With DFT (PBEsol), we obtain for Cu2AuBiSe4 (I-42m) (remark: doubtful: the cell and its end members may not have kept one structure) a ΔH_mix relative to Cu3BiSe4 (I-42m) and Au3BiSe4 (I-42m) of 6.943 meV per atom.